one-shot HSE06 on r²SCAN+rVV10 orbitals and geometries gives a vacuum-separated Hf$_{0.5}$Zr$_{0.5}$O$_2$ ($\bar{1}$11) slab containing 6 cation layers and constructed from the monoclinic structure (space group P21/c) (Hf and Zr in alternate planes, bare, doped with 1 N for O and 1 F for O per 44 Å² cell, dopants in the outermost cation layer) (remark: not checked against measurements) an E$_{sol}$(N), HF and NH$_3$ consumed, H$_2$O released of 0.880 eV per N.
PBEsol on r²SCAN+rVV10 geometries predicts that a polar o-phase (Pca21) ZrO$_2$ (111) film with 6 layers of metal ions and vacuum on both sides (polar axis c, with 1 × (OH⁻ added on the positive face and H⁺ added on the negative face), doped with 2 N for O and 1 O vacancy per 46 Å² cell, dopants in the outermost cation layer at the polarization's positive face) (remark: not checked against measurements; includes a lasting rearrangement of the host) has a dissolution energy of N from NH$_3$ with formation of H$_2$O of 1.898 eV per N.
LDA on r²SCAN+rVV10 geometries predicts that a freestanding (0001)-oriented α-Al$_2$O$_3$ (corundum structure, R$\bar{3}$c) film 7 cation layers thick (indexed on a 4.8 × 4.8 × 13.0 Å cell, 2×2 cell, bare, doped with 2 N for O and 1 O vacancy per 78 Å² cell, dopants in the second cation layer) (remark: not checked against measurements; includes a move of the O vacancy to the surface) has a dissolution energy of N from NH$_3$ with formation of H$_2$O of 3.666 eV per N and a change in vacuum-level discontinuity on dopant incorporation (surface near the dopants minus remote surface) of 0.86 eV.
r²SCAN on r²SCAN+rVV10 geometries predicts that the 6-cation-layer unsupported (101) slab of anatase TiO$_2$ (space group I41/amd) (2×1 cell, bare, doped with 1 N for O and 1 F for O per 39 Å² cell, dopants in the outermost cation layer) (remark: not checked against measurements) has an E$_{sol}$(N), HF and NH$_3$ consumed, H$_2$O released of 1.118 eV per N and a change in vacuum-level discontinuity on dopant incorporation (surface near the dopants minus remote surface) of -0.07 eV.